Computed values

Task: estimate the r2SCAN on HSE06 geometries result for the Nb_Hf–O_i center in m-hafnium dioxide (charge -2, spin 1/2, about C1 symmetry, nucleus: Hf with 8 O at 2.07 to 2.53 Å, 3.37 Å from the atom with the most spin) (remark: hardly checked against measurements for such a metal; the isotropic part lacks core polarization).
Answer: isotropic hyperfine coupling constant of ¹⁷⁷Hf 21.6 MHz and dipolar ¹⁷⁷Hf hyperfine coupling constant T (A∥ = a_iso + 2T) -0.42 MHz